SmSBr (P21/c): calculated and measured properties

### Density
| source | value | notes |
|---|---|---|
| r2SCAN+rVV10 | 5.38 g/cm³ | calculated |
| expt. | 5.35 g/cm³ | monoclinic, X-ray density |